At the r2SCAN level, Nb₅Ga₂Ge (I4/mcm) shows a volume per atom of 16.8 A^3/atom.